r²SCAN+rVV10 predicts that cubic francium sodium americium iodide (Fr₂NaAmI₆) (space group Fm3̄m, no. 225) has an average Fr Bader charge of 0.86 e, an average Na Bader charge of 0.86 e, an average Am Bader charge of 1.71 e and an average I Bader charge of -0.72 e.

DFT-r2SCAN gives monoclinic manganese thiogallate (space group C2/c, no. 15) an average Mn Bader charge of 1.31 e, an average Ga Bader charge of 1.32 e and an average S Bader charge of -0.99 e.

r²SCAN+rVV10 predicts that rhombohedral Cd₅Te₄S (space group R3m, no. 160) has an average Cd Bader charge of 0.67 e, an average Te Bader charge of -0.60 e and an average S Bader charge of -0.94 e.

DFT-r2SCAN predicts that triclinic BiGeF₅ (space group P1, no. 1) has an average Bi Bader charge of 2.30 e, an average Ge Bader charge of 1.53 e and an average F Bader charge of -0.77 e.

DFT-r2SCAN gives AgIn2Sn (space group P4/mmm) an average Ag Bader charge of -0.27 e, an average In Bader charge of 0.16 e and an average Sn Bader charge of -0.04 e.

DFT-r2SCAN predicts that cubic lithium silver aluminum fluoride (LiAg₂AlF₆) (space group Fm3̄m, no. 225) has an average Li Bader charge of 0.92 e, an average Ag Bader charge of 0.82 e, an average Al Bader charge of 2.64 e and an average F Bader charge of -0.87 e.

DFT-r2SCAN gives monoclinic calcium nickel silicide (Ca₂Ni₃Si₂) (space group C2/m, no. 12) an average Ca Bader charge of 1.34 e, an average Ni Bader charge of -0.67 e and an average Si Bader charge of -0.33 e.

r²SCAN+U gives Cu3Mo4O12 (space group R-3) an average Cu Bader charge of 1.15 e, an average Mo Bader charge of 2.55 e and an average O Bader charge of -1.14 e.

DFT-r2SCAN gives orthorhombic intermetallic SrLaIn₂ (space group Pmmm, no. 47) an average Sr Bader charge of 1.27 e, an average La Bader charge of 1.16 e and an average In Bader charge of -1.21 e.

r²SCAN+rVV10 predicts that cubic cesium cadmium chloride (space group Pm3̄m, no. 221) has an average Cs Bader charge of 0.88 e, an average Cd Bader charge of 1.24 e and an average Cl Bader charge of -0.71 e.

DFT-r2SCAN predicts that cubic intermetallic NbFe₄Ir (space group F4̄3m, no. 216) has an average Nb Bader charge of 1.27 e, an average Fe Bader charge of -0.02 e and an average Ir Bader charge of -1.18 e.

r²SCAN+U predicts that clinopyroxene NaGe₂VO₆ has an average Na Bader charge of 0.89 e, an average Ge Bader charge of 2.49 e, an average V Bader charge of 2.01 e and an average O Bader charge of -1.31 e.

r²SCAN+rVV10 gives monoclinic Y₂Sb₂O (space group C2/m, no. 12) an average Y Bader charge of 1.88 e, an average Sb Bader charge of -1.15 e and an average O Bader charge of -1.45 e.

DFT-r2SCAN predicts that Yb7Ni4InGe12 (space group P4/m) has an average Yb Bader charge of 1.39 e, an average Ni Bader charge of -0.46 e, an average In Bader charge of -0.46 e and an average Ge Bader charge of -0.62 e.

r²SCAN+rVV10 gives triclinic C₂₆H₂₂N₄O₄ (space group P1̄, no. 2) an average C Bader charge of 0.25 e, an average H Bader charge of 0.13 e, an average O Bader charge of -1.24 e and an average N Bader charge of -1.07 e.

DFT-r2SCAN gives hexagonal intermetallic TiFe₆Sn₆ (space group P6/mmm, no. 191) an average Ti Bader charge of 1.19 e, an average Fe Bader charge of 0.03 e and an average Sn Bader charge of -0.22 e.

DFT-r2SCAN gives Sc4CO2N (space group I4/mmm) an average Sc Bader charge of 1.79 e, an average C Bader charge of -2.19 e, an average O Bader charge of -1.51 e and an average N Bader charge of -1.94 e.

DFT-r2SCAN gives tetragonal intermetallic TaPt₉In₂ (space group P4/mmm, no. 123) an average Ta Bader charge of 1.90 e, an average Pt Bader charge of -0.46 e and an average In Bader charge of 1.11 e.

r²SCAN+rVV10 gives cubic rubidium sodium protactinium sulfide (RbNa₃Pa₄S₁₂) (space group Im3̄, no. 204) an average Rb Bader charge of 0.83 e, an average Na Bader charge of 0.88 e, an average Pa Bader charge of 2.36 e and an average S Bader charge of -1.08 e.

r²SCAN+rVV10 predicts that rhombohedral lithium strontium indium bromide (LiSr₂InBr₆) (space group R3, no. 146) has an average Li Bader charge of 0.92 e, an average Sr Bader charge of 1.60 e, an average In Bader charge of 0.71 e and an average Br Bader charge of -0.80 e.

DFT-r2SCAN predicts that orthorhombic intermetallic La₄Ru₂Pd (space group Fdd2, no. 43) has an average La Bader charge of 1.15 e, an average Ru Bader charge of -1.62 e and an average Pd Bader charge of -1.39 e.

DFT-r2SCAN predicts that tetragonal intermetallic Ni₁₅Zn₄Ga (space group P4/mmm, no. 123) has an average Ni Bader charge of -0.12 e, an average Zn Bader charge of 0.32 e and an average Ga Bader charge of 0.46 e.

r²SCAN+U gives monoclinic radium molybdenum fluoride (Ra₂MoF₈) (space group C2/m, no. 12) an average Ra Bader charge of 1.78 e, an average Mo Bader charge of 2.64 e and an average F Bader charge of -0.78 e.

DFT-r2SCAN predicts that orthorhombic intermetallic Sr₂PdZn₅ (space group Cmcm, no. 63) has an average Sr Bader charge of 1.35 e, an average Pd Bader charge of -1.15 e and an average Zn Bader charge of -0.31 e.

r²SCAN+rVV10 predicts that monoclinic C₁₈H₁₆O₂ (space group P2₁/c, no. 14) has an average C Bader charge of 0.08 e, an average H Bader charge of 0.06 e and an average O Bader charge of -1.21 e.

DFT-r2SCAN predicts that B2 nickel monosilicide (space group Pm3̄m, no. 221) has an average Ni Bader charge of -0.34 e and an average Si Bader charge of 0.34 e.

DFT-r2SCAN predicts that orthorhombic calcium palladium arsenide (CaPd₃As) (space group Imma, no. 74) has an average Ca Bader charge of 1.43 e, an average Pd Bader charge of -0.40 e and an average As Bader charge of -0.23 e.

DFT-r2SCAN predicts that monoclinic rubidium lithium scandium fluoride (RbLiScF₅) (space group C2/c, no. 15) has an average Rb Bader charge of 0.91 e, an average Li Bader charge of 0.92 e, an average Sc Bader charge of 2.25 e and an average F Bader charge of -0.82 e.

DFT-r2SCAN gives monoclinic intermetallic Y₃NiPd (space group C2/m, no. 12) an average Y Bader charge of 1.32 e, an average Ni Bader charge of -1.96 e and an average Pd Bader charge of -1.99 e.

DFT-r2SCAN gives orthorhombic intermetallic PtIn₃ (space group Pnma, no. 62) an average Pt Bader charge of -1.29 e and an average In Bader charge of 0.43 e.

r²SCAN+U+rVV10 predicts that monoclinic cesium chromium trichloride (space group C2/c, no. 15) has an average Cs Bader charge of 0.88 e, an average Cr Bader charge of 1.36 e and an average Cl Bader charge of -0.75 e.

DFT-r2SCAN gives Cu6Zn6Sn (space group Immm) an average Cu Bader charge of -0.19 e, an average Zn Bader charge of 0.15 e and an average Sn Bader charge of 0.21 e.